{"compound": "AlGeTe3", "space_group": "P-31m", "system": "at T = 600 K", "method": "r2SCAN+rVV10", "lattice thermal conductivity (k_L) [W m⁻¹ K⁻¹]": 1.8, "lattice thermal conductivity κ_l in the absence of isotopic disorder [W m⁻¹ K⁻¹]": 1.8, "κ_lat (grain size 100 nm) [W m⁻¹ K⁻¹]": 1.4, "lattice thermal diffusivity α_L [mm²/s]": 1.3, "isochoric heat capacity Cv [MJ/(m³ K)]": 1.37, "C_v-weighted anharmonic phonon linewidth as % of frequency": 5.8}
{"compound": "CuZn(SO4)2", "space_group": "P21/c", "system": "at T = 600 K", "method": "r2SCAN", "frequency ω at which the normalized cumulative κ_L reaches 50% [cm^-1]": 59, "frequency ω at which the normalized cumulative κ_L reaches 90% [cm^-1]": 252}
{"compound": "1T-TiS2", "space_group": "P-3m1", "method": "r2SCAN + spin-orbit coupling", "remark": "The undoped crystal's own electrons and holes change the coefficient by 10 μV/K or more up to 10¹⁹ per cm³ at 300 K, up to 10²⁰ at 600 K and up to 10²⁰ at 900 K, and the second set's often at heavier doping and lower temperature too. Those values hang on the gap, and on giving electrons and holes the same relaxation time. r2SCAN usually makes a gap too narrow. HSE06 gives these bands a gap of 0.57 eV", "n_i at 300 K [cm⁻³]": 2.9e+18, "n_i at 600 K [cm⁻³]": 3.2e+19, "n_i at 900 K [cm⁻³]": 1e+20}
{"compound": "4H-CdBr2", "system": "p-type conduction", "method": "HSE06 + spin-orbit coupling", "Seebeck coefficient S at T = 300 K and doping concentration 1e+18 cm⁻³ [μV K⁻¹]": 655, "Seebeck coefficient S at T = 300 K and doping concentration 1e+19 cm⁻³ [μV K⁻¹]": 459, "Seebeck coefficient S at T = 300 K and doping concentration 1e+20 cm⁻³ [μV K⁻¹]": 279, "Seebeck coefficient S at T = 300 K and doping concentration 1e+21 cm⁻³ [μV K⁻¹]": 124}
{"compound": "AlTaO4", "space_group": "Pbcn", "system": "at T = 600 K", "method": "r2SCAN", "lattice contribution to the thermal conductivity parallel to a [W m⁻¹ K⁻¹]": 6.5, "lattice thermal conductivity along the b axis [W m⁻¹ K⁻¹]": 3.5, "LTC along the c-axis [W m⁻¹ K⁻¹]": 6.1}
{"compound": "Y4MgSe7", "space_group": "Cm", "method": "r2SCAN+rVV10", "P_s [μC cm⁻²]": 23.4, "ferroelectric switching barrier (upper bound) [meV/atom]": 26.0, "upper bound on the polar well depth [meV/atom]": 10.0, "upper bound on the ideal switching field [MV/cm]": 29.3, "energy difference ΔE (non-polar reference minus polar structure) [meV/atom]": 10.0}
{"compound": "Ba2BiNbO6", "space_group": "C2/m", "method": "r2SCAN", "wavenumber ν̃ of the most intense IR line [cm^-1]": 41, "IR intensity of the most intense mode [km/mol]": 3450, "infrared intensity sum [km/mol]": 18451, "highest LO frequency of the IR-active modes [cm^-1]": 648}
{"compound": "BaYAuSe3", "space_group": "Cmcm", "method": "r2SCAN+rVV10", "calculated direct band gap [eV]": 1.72, "calculated fundamental gap including spin–orbit effects [eV]": 1.45}
{"compound": "Li2C5O5·2H2O", "space_group": "C2/c", "method": "r2SCAN and r2SCAN+rVV10", "highest LO frequency of the IR-active modes [cm^-1]": 3568}
{"compound": "delafossite AgInO2", "space_group": "R-3m", "method": "r2SCAN", "u_rms of Ag along c at 298 K [Å]": 0.075, "298 K rms displacement ⟨u_⊥c²⟩^(1/2) of silver atoms [Å]": 0.137, "u_rms of In along c at 298 K [Å]": 0.087, "298 K rms displacement ⟨u_⊥c²⟩^(1/2) of indium atoms [Å]": 0.069, "u_rms of O along c at 298 K [Å]": 0.079, "298 K rms displacement ⟨u_⊥c²⟩^(1/2) of oxygen atoms [Å]": 0.085}
{"compound": "Mg3CdTe4", "space_group": "P-43m", "method": "r2SCAN", "phonon-induced slope of E_g(T) at 300 K without thermal expansion [meV/K]": -0.63, "electron-phonon zero-point renormalization of the band gap (fixed lattice) [meV]": -84, "fixed-lattice el-ph ΔE_g(300 K) including ZPR [meV]": -231}
{"compound": "Li2SiO3", "space_group": "Cmc21", "method": "r2SCAN", "remark": "without LO-TO splitting", "ω_max(Γ) [cm^-1]": 1035}